| Crystal | Space group | Method | Result | expt. |
|---|---|---|---|---|
| BiAlO3 | Pcca | Boltzmann equation in r2SCAN | relative coherence contribution to the lattice thermal conductivity at room temperature (BTE, r2SCAN) 10.69 %; max-to-min anisotropy ratio of the phonon thermal conductivity at room temperature from r²SCAN BTE calculations 2.16; lattice contribution to the thermal conductivity along the least conducting axis at room temperature, calculated by solving the BTE with the r²SCAN functional 2.72 W m⁻¹ K⁻¹; average frequency-normalised phonon linewidth at room temperature (Boltzmann transport, r2SCAN) 2.11 %; average lattice thermal conductivity at room temperature (r2SCAN) 4.38 W m⁻¹ K⁻¹ | - |
| MgHgTeSe | R3m | Boltzmann equation in r2SCAN+rVV10 | relative coherence contribution to the lattice thermal conductivity at room temperature (BTE, r2SCAN) 5.63 %; max-to-min anisotropy ratio of the phonon thermal conductivity at room temperature from r²SCAN BTE calculations 2.13; lattice contribution to the thermal conductivity along the least conducting axis at room temperature, calculated by solving the BTE with the r²SCAN functional 0.91 W m⁻¹ K⁻¹; average frequency-normalised phonon linewidth at room temperature (Boltzmann transport, r2SCAN) 6.91 %; average lattice thermal conductivity at room temperature from the Boltzmann transport equation with r2SCAN 1.59 W m⁻¹ K⁻¹ | - |
| chalcopyrite MgSnP2 | - | Boltzmann equation in r2SCAN+rVV10 | relative coherence contribution to the lattice thermal conductivity at room temperature (BTE, r2SCAN) 0.71 %; max-to-min anisotropy ratio of the phonon thermal conductivity at room temperature from r²SCAN BTE calculations 1.14; lattice contribution to the thermal conductivity along the least conducting axis at room temperature, calculated by solving the BTE with the r²SCAN functional 17.87 W m⁻¹ K⁻¹; average frequency-normalised phonon linewidth at room temperature (Boltzmann transport, r2SCAN) 0.75 %; average lattice thermal conductivity at room temperature from the Boltzmann transport equation with r2SCAN 18.68 W m⁻¹ K⁻¹; orientationally averaged lattice contribution to the thermal conductivity for a crystallite size of 20 nm at room temperature (vdW-corrected r2SCAN) 3.13 W m⁻¹ K⁻¹ | - |
| ordered Cd0.5Zn0.5S | P-4m2, No. 115 | Boltzmann equation in r2SCAN | relative coherence contribution to the lattice thermal conductivity at room temperature (BTE, r2SCAN) 0.44 %; max-to-min anisotropy ratio of the phonon thermal conductivity at room temperature from r²SCAN BTE calculations 1.09; lattice contribution to the thermal conductivity along the least conducting axis at room temperature, calculated by solving the BTE with the r²SCAN functional 13.16 W m⁻¹ K⁻¹; average frequency-normalised phonon linewidth at room temperature (Boltzmann transport, r2SCAN) 1.11 %; average lattice thermal conductivity at room temperature from the Boltzmann transport equation with r2SCAN 13.94 W m⁻¹ K⁻¹; average lattice thermal conductivity at room temperature for a grain size of 20 nm (r2SCAN) 2.97 W m⁻¹ K⁻¹ | - |
| spinel CdRh2O4 | - | Boltzmann equation in r2SCAN | relative coherence contribution to the lattice thermal conductivity at room temperature (BTE, r2SCAN) 2.00 %; max-to-min anisotropy ratio of the phonon thermal conductivity at room temperature from r²SCAN BTE calculations 1.00; lattice contribution to the thermal conductivity along the least conducting axis at room temperature, calculated by solving the BTE with the r²SCAN functional 25.14 W m⁻¹ K⁻¹; average frequency-normalised phonon linewidth at room temperature (Boltzmann transport, r2SCAN) 0.50 %; average lattice thermal conductivity at room temperature (r2SCAN) 25.1 W m⁻¹ K⁻¹ | - |
| BaZn2O3 | Immm | Boltzmann equation in r2SCAN | relative coherence contribution to the lattice thermal conductivity at room temperature (BTE, r2SCAN) 9.90 %; max-to-min anisotropy ratio of the phonon thermal conductivity at room temperature from r²SCAN BTE calculations 1.10; lattice contribution to the thermal conductivity along the least conducting axis at room temperature, calculated by solving the BTE with the r²SCAN functional 3.90 W m⁻¹ K⁻¹; average frequency-normalised phonon linewidth at room temperature (Boltzmann transport, r2SCAN) 4.78 %; average lattice thermal conductivity at room temperature (r2SCAN) 4.07 W m⁻¹ K⁻¹ | - |
| SrMg2As2 | P-3m1, No. 164 | Boltzmann equation in r2SCAN | relative coherence contribution to the lattice thermal conductivity at room temperature (BTE, r2SCAN) 0.85 %; max-to-min anisotropy ratio of the phonon thermal conductivity at room temperature from r²SCAN BTE calculations 1.09; lattice contribution to the thermal conductivity along the least conducting axis at room temperature, calculated by solving the BTE with the r²SCAN functional 7.64 W m⁻¹ K⁻¹; average frequency-normalised phonon linewidth at room temperature (Boltzmann transport, r2SCAN) 0.92 %; average lattice thermal conductivity at room temperature from the Boltzmann transport equation with r2SCAN 8.08 W m⁻¹ K⁻¹; average lattice thermal conductivity at room temperature for a grain size of 20 nm (r2SCAN) 3 W m⁻¹ K⁻¹ | - |
| Ga2SnTe | I-42d, No. 122 | Boltzmann equation in r2SCAN+rVV10 | relative coherence contribution to the lattice thermal conductivity at room temperature (BTE, r2SCAN) 1.59 %; max-to-min anisotropy ratio of the phonon thermal conductivity at room temperature from r²SCAN BTE calculations 1.15; lattice contribution to the thermal conductivity along the least conducting axis at room temperature, calculated by solving the BTE with the r²SCAN functional 8.45 W m⁻¹ K⁻¹; average frequency-normalised phonon linewidth at room temperature (Boltzmann transport, r2SCAN) 1.20 %; average lattice thermal conductivity at room temperature from the Boltzmann transport equation with r2SCAN 9.29 W m⁻¹ K⁻¹ | - |
| SmAgO2 | R-3m, No. 166 | Boltzmann equation in r2SCAN | relative coherence contribution to the lattice thermal conductivity at room temperature (BTE, r2SCAN) 1.35 %; max-to-min anisotropy ratio of the phonon thermal conductivity at room temperature from r²SCAN BTE calculations 1.03; lattice contribution to the thermal conductivity along the least conducting axis at room temperature, calculated by solving the BTE with the r²SCAN functional 8.14 W m⁻¹ K⁻¹; average frequency-normalised phonon linewidth at room temperature (Boltzmann transport, r2SCAN) 2.14 %; average lattice thermal conductivity at room temperature (r2SCAN) 8.29 W m⁻¹ K⁻¹ | - |
| iron diboride (FeB2) | Pnma, No. 62 | Boltzmann equation in r2SCAN | relative coherence contribution to the lattice thermal conductivity at room temperature (BTE, r2SCAN) 0.40 %; max-to-min anisotropy ratio of the phonon thermal conductivity at room temperature from r²SCAN BTE calculations 1.13; lattice contribution to the thermal conductivity along the least conducting axis at room temperature, calculated by solving the BTE with the r²SCAN functional 50.58 W m⁻¹ K⁻¹; mean relative phonon linewidth at room temperature (r2SCAN) 0.4 %; average lattice thermal conductivity at room temperature (r2SCAN) 53.07 W m⁻¹ K⁻¹ | - |
| SiTeS | P2_1/c, No. 14 | Boltzmann equation in r2SCAN+rVV10 | relative coherence contribution to the lattice thermal conductivity at room temperature (BTE, r2SCAN) 2.98 %; max-to-min anisotropy ratio of the phonon thermal conductivity at room temperature from r²SCAN BTE calculations 4.06; lattice contribution to the thermal conductivity along the least conducting axis at room temperature, calculated by solving the BTE with the r²SCAN functional 0.79 W m⁻¹ K⁻¹; average frequency-normalised phonon linewidth at room temperature (Boltzmann transport, r2SCAN) 1.34 %; average lattice thermal conductivity at room temperature from the Boltzmann transport equation with r2SCAN 1.91 W m⁻¹ K⁻¹ | - |
| monticellite (calcium magnesium orthosilicate) | Pnma, No. 62 | Boltzmann equation in r2SCAN | relative coherence contribution to the lattice thermal conductivity at room temperature (BTE, r2SCAN) 6.26 %; max-to-min anisotropy ratio of the phonon thermal conductivity at room temperature from r²SCAN BTE calculations 1.53; lattice contribution to the thermal conductivity along the least conducting axis at room temperature, calculated by solving the BTE with the r²SCAN functional 5.08 W m⁻¹ K⁻¹; average frequency-normalised phonon linewidth at room temperature (Boltzmann transport, r2SCAN) 1.54 %; average lattice thermal conductivity at room temperature from the Boltzmann transport equation with r2SCAN 6.83 W m⁻¹ K⁻¹ | thermal conductivity = 3.18 W/(m K) (monticellite, 298 K) |
| Mg8ZnN6 | P63/mcm | Boltzmann equation in r2SCAN | relative coherence contribution to the lattice thermal conductivity at room temperature (BTE, r2SCAN) 10.95 %; max-to-min anisotropy ratio of the phonon thermal conductivity at room temperature from r²SCAN BTE calculations 1.42; lattice contribution to the thermal conductivity along the least conducting axis at room temperature, calculated by solving the BTE with the r²SCAN functional 5.91 W m⁻¹ K⁻¹; average frequency-normalised phonon linewidth at room temperature (Boltzmann transport, r2SCAN) 2.75 %; average lattice thermal conductivity at room temperature from the Boltzmann transport equation with r2SCAN 6.74 W m⁻¹ K⁻¹; average lattice thermal conductivity at room temperature for a grain size of 20 nm (r2SCAN) 3.1 W m⁻¹ K⁻¹ | - |
| ordered CdSnAs0.5P1.5 | C2, No. 5 | Boltzmann equation in r2SCAN+rVV10 | relative coherence contribution to the lattice thermal conductivity at room temperature (BTE, r2SCAN) 0.44 %; max-to-min anisotropy ratio of the phonon thermal conductivity at room temperature from r²SCAN BTE calculations 1.15; lattice contribution to the thermal conductivity along the least conducting axis at room temperature, calculated by solving the BTE with the r²SCAN functional 11.12 W m⁻¹ K⁻¹; mean fractional phonon linewidth ⟨Γ/ω⟩ at room temperature from vdW-corrected r²SCAN 0.9 %; average lattice thermal conductivity at room temperature from the Boltzmann transport equation with r2SCAN 12.02 W m⁻¹ K⁻¹ | - |
| K2SnTe5 | I4/mcm, No. 140 | Boltzmann equation in r2SCAN+rVV10 | relative coherence contribution to the lattice thermal conductivity at room temperature (BTE, r2SCAN) 14.00 %; max-to-min anisotropy ratio of the phonon thermal conductivity at room temperature from r²SCAN BTE calculations 2.12; lattice contribution to the thermal conductivity along the least conducting axis at room temperature, calculated by solving the BTE with the r²SCAN functional 0.55 W m⁻¹ K⁻¹; average frequency-normalised phonon linewidth at room temperature (Boltzmann transport, r2SCAN) 3.00 %; direction-averaged lattice thermal conductivity κL at room temperature from dispersion-corrected r2SCAN 0.76 W m⁻¹ K⁻¹ | - |
| Sn3Se4 | R-3m, No. 166 | Boltzmann equation in r2SCAN+rVV10 | relative coherence contribution to the lattice thermal conductivity at room temperature (BTE, r2SCAN) 6.27 %; mean fractional phonon linewidth ⟨Γ/ω⟩ at room temperature from vdW-corrected r²SCAN 2.3 % | - |
| cadmium(II) selenide (CdSe) | P3_221, No. 154 | Boltzmann equation in r2SCAN+rVV10 | relative coherence contribution to the lattice thermal conductivity at room temperature (BTE, r2SCAN) 31.04 %; max-to-min anisotropy ratio of the phonon thermal conductivity at room temperature from r²SCAN BTE calculations 1.12; lattice contribution to the thermal conductivity along the least conducting axis at room temperature, calculated by solving the BTE with the r²SCAN functional 0.70 W m⁻¹ K⁻¹; average frequency-normalised phonon linewidth at room temperature (Boltzmann transport, r2SCAN) 7.32 %; average lattice thermal conductivity at room temperature from the Boltzmann transport equation with r2SCAN 0.73 W m⁻¹ K⁻¹ | CdSe (wurtzite, P63mc): thermal conductivity = 6.2 W/(m K) (single crystal) |
| ordered CuIn0.5Al0.5S2 | I-4, No. 82 | Boltzmann equation in r2SCAN | relative coherence contribution to the lattice thermal conductivity at room temperature (BTE, r2SCAN) 2.00 %; max-to-min anisotropy ratio of the phonon thermal conductivity at room temperature from r²SCAN BTE calculations 1.09; lattice thermal conductivity along the least conductive direction at room temperature (r2SCAN) 6.00 W m⁻¹ K⁻¹; average frequency-normalised phonon linewidth at room temperature (Boltzmann transport, r2SCAN) 3.60 %; average lattice thermal conductivity at room temperature from the Boltzmann transport equation with r2SCAN 6.34 W m⁻¹ K⁻¹ | - |
| MgBePb2As4 | I-4, No. 82 | Boltzmann equation in r2SCAN+rVV10 | relative coherence contribution to the lattice thermal conductivity at room temperature (BTE, r2SCAN) 0.48 %; average frequency-normalised phonon linewidth at room temperature (Boltzmann transport, r2SCAN) 0.84 % | - |
| Mg3ZnO4 | Pm-3m | Boltzmann equation in r2SCAN+rVV10 | relative coherence contribution to the lattice thermal conductivity at room temperature (BTE, r2SCAN) 2.60 %; max-to-min anisotropy ratio of the phonon thermal conductivity at room temperature from r²SCAN BTE calculations 1.00; lattice contribution to the thermal conductivity along the least conducting axis at room temperature, calculated by solving the BTE with the r²SCAN functional 25.02 W m⁻¹ K⁻¹; average frequency-normalised phonon linewidth at room temperature (Boltzmann transport, r2SCAN) 1.41 %; average lattice thermal conductivity at room temperature from the Boltzmann transport equation with r2SCAN 25.02 W m⁻¹ K⁻¹ | - |
| gadolinium orthoaluminate perovskite | Pnma, No. 62 | Boltzmann equation in r2SCAN | relative coherence contribution to the lattice thermal conductivity at room temperature (BTE, r2SCAN) 7.00 %; average frequency-normalised phonon linewidth at room temperature (Boltzmann transport, r2SCAN) 1.80 % | - |
| wurtzite magnesium selenide | - | Boltzmann equation in r2SCAN+rVV10 | relative coherence contribution to the lattice thermal conductivity at room temperature (BTE, r2SCAN) 0.17 %; max-to-min anisotropy ratio of the phonon thermal conductivity at room temperature from r²SCAN BTE calculations 1.18; lattice contribution to the thermal conductivity along the least conducting axis at room temperature, calculated by solving the BTE with the r²SCAN functional 21.99 W m⁻¹ K⁻¹; average frequency-normalised phonon linewidth at room temperature (Boltzmann transport, r2SCAN) 0.71 %; average lattice thermal conductivity at room temperature from the Boltzmann transport equation with r2SCAN 23.32 W m⁻¹ K⁻¹ | - |
| neodymium aluminium borate (NdAl3(BO3)4) | R32, No. 155 | Boltzmann equation in r2SCAN | relative coherence contribution to the lattice thermal conductivity at room temperature (BTE, r2SCAN) 5.81 %; max-to-min anisotropy ratio of the phonon thermal conductivity at room temperature from r²SCAN BTE calculations 1.08; lattice contribution to the thermal conductivity along the least conducting axis at room temperature, calculated by solving the BTE with the r²SCAN functional 9.33 W m⁻¹ K⁻¹; average frequency-normalised phonon linewidth at room temperature (Boltzmann transport, r2SCAN) 1.05 %; average lattice thermal conductivity at room temperature (r2SCAN) 9.86 W m⁻¹ K⁻¹ | - |
| chalcopyrite AgAlSe2 | I-42d | Boltzmann equation in r2SCAN+rVV10 | relative coherence contribution to the lattice thermal conductivity at room temperature (BTE, r2SCAN) 19.10 %; max-to-min anisotropy ratio of the phonon thermal conductivity at room temperature from r²SCAN BTE calculations 1.25; lattice contribution to the thermal conductivity along the least conducting axis at room temperature, calculated by solving the BTE with the r²SCAN functional 0.61 W m⁻¹ K⁻¹; average frequency-normalised phonon linewidth at room temperature (Boltzmann transport, r2SCAN) 4.81 %; direction-averaged lattice thermal conductivity κL at room temperature from dispersion-corrected r2SCAN 0.711 W m⁻¹ K⁻¹ | - |
| cristobalite-type BPO4 | I-4 | Boltzmann equation in r2SCAN | relative coherence contribution to the lattice thermal conductivity at room temperature (BTE, r2SCAN) 0.40 %; max-to-min anisotropy ratio of the phonon thermal conductivity at room temperature from r²SCAN BTE calculations 1.15; lattice thermal conductivity along the least conductive direction at room temperature (r2SCAN) 47.9 W m⁻¹ K⁻¹; average frequency-normalised phonon linewidth at room temperature (Boltzmann transport, r2SCAN) 0.64 %; average lattice thermal conductivity at room temperature from the Boltzmann transport equation with r2SCAN 52.64 W m⁻¹ K⁻¹ | - |
| BeCdPb2As4 | I-42m, No. 121 | Boltzmann equation in r2SCAN+rVV10 | relative coherence contribution to the lattice thermal conductivity at room temperature (BTE, r2SCAN) 0.69 %; mean fractional phonon linewidth ⟨Γ/ω⟩ at room temperature from vdW-corrected r²SCAN 0.9 % | - |
| Li4BaP2 | R-3m, No. 166 | Boltzmann equation in r2SCAN | relative coherence contribution to the lattice thermal conductivity at room temperature (BTE, r2SCAN) 7.56 %; max-to-min anisotropy ratio of the phonon thermal conductivity at room temperature from r²SCAN BTE calculations 1.29; lattice contribution to the thermal conductivity along the least conducting axis at room temperature, calculated by solving the BTE with the r²SCAN functional 2.62 W m⁻¹ K⁻¹; average frequency-normalised phonon linewidth at room temperature (Boltzmann transport, r2SCAN) 2.72 %; average lattice thermal conductivity at room temperature (r2SCAN) 3.1 W m⁻¹ K⁻¹ | - |
| YMoB4 | Pbam | Boltzmann equation in r2SCAN | relative coherence contribution to the lattice thermal conductivity at room temperature (BTE, r2SCAN) 0.67 %; max-to-min anisotropy ratio of the phonon thermal conductivity at room temperature from r²SCAN BTE calculations 1.25; lattice contribution to the thermal conductivity along the least conducting axis at room temperature, calculated by solving the BTE with the r²SCAN functional 39.16 W m⁻¹ K⁻¹; average frequency-normalised phonon linewidth at room temperature (Boltzmann transport, r2SCAN) 0.39 %; average lattice thermal conductivity at room temperature from the Boltzmann transport equation with r2SCAN 43.56 W m⁻¹ K⁻¹ | - |
| CaSc4Si3O13 | P6_3, No. 173 | Boltzmann equation in r2SCAN | relative coherence contribution to the lattice thermal conductivity at room temperature (BTE, r2SCAN) 23.58 %; max-to-min anisotropy ratio of the phonon thermal conductivity at room temperature from r²SCAN BTE calculations 1.61; lattice contribution to the thermal conductivity along the least conducting axis at room temperature, calculated by solving the BTE with the r²SCAN functional 3.11 W m⁻¹ K⁻¹; average frequency-normalised phonon linewidth at room temperature (Boltzmann transport, r2SCAN) 2.06 %; average lattice thermal conductivity at room temperature (r2SCAN) 3.74 W m⁻¹ K⁻¹ | - |
| SnGe4Te4Se | R3m | Boltzmann equation in r2SCAN+rVV10 | relative coherence contribution to the lattice thermal conductivity at room temperature (BTE, r2SCAN) 10.00 %; max-to-min anisotropy ratio of the phonon thermal conductivity at room temperature from r²SCAN BTE calculations 1.95; lattice contribution to the thermal conductivity along the least conducting axis at room temperature, calculated by solving the BTE with the r²SCAN functional 1.51 W m⁻¹ K⁻¹; average frequency-normalised phonon linewidth at room temperature (Boltzmann transport, r2SCAN) 1.80 %; average lattice thermal conductivity at room temperature from the Boltzmann transport equation with r2SCAN 2.47 W m⁻¹ K⁻¹ | - |
| K2Ba2O3 | C2/m, No. 12 | Boltzmann equation in r2SCAN | relative coherence contribution to the lattice thermal conductivity at room temperature (BTE, r2SCAN) 11.94 %; max-to-min anisotropy ratio of the phonon thermal conductivity at room temperature from r²SCAN BTE calculations 2.00; lattice contribution to the thermal conductivity along the least conducting axis at room temperature, calculated by solving the BTE with the r²SCAN functional 1.30 W m⁻¹ K⁻¹; average frequency-normalised phonon linewidth at room temperature (Boltzmann transport, r2SCAN) 6.22 %; average lattice thermal conductivity at room temperature from the Boltzmann transport equation with r2SCAN 1.87 W m⁻¹ K⁻¹; average lattice thermal conductivity at room temperature for a grain size of 20 nm (r2SCAN) 1.08 W m⁻¹ K⁻¹ | - |
| Sn3Te4 | R-3m | Boltzmann equation in r2SCAN+rVV10 | relative coherence contribution to the lattice thermal conductivity at room temperature (BTE, r2SCAN) 5.00 %; mean fractional phonon linewidth ⟨Γ/ω⟩ at room temperature from vdW-corrected r²SCAN 1.9 % | - |